compound, space group, case, theory, remark, effective mass of electrons [m₀], experiment
cotunnite (lead chloride), Pnma, -, r2SCAN, doubtful, 0.77, -
Al4P3As, R3m, -, PBE, -, 0.33, -
titanium dioxide, Fm-3m, lattice fixed to that of ZrO2, MS2, -, 1.11, "unstrained TiO2 (anatase, I41/amd): electron mass 1 m_e (smallest effective mass, slightly oxygen-deficient)"
Ge4S2SeTe, Pm, -, rSCAN, doubtful, 0.41, -
NaNbSe2, P6_3/mmc, under biaxial strain of +2.4% in the (0001) plane, vdW-DF-cx, -, 0.66, -
InGa5P3As3, P3m1, -, r2SCAN, -, 0.08, -
K2TaNbO6, R3m, -, r2SCAN, -, 0.52, -
GaAl3PAs3, Cm, +1.6% [010] uniaxial strain, PBE, -, 0.11, -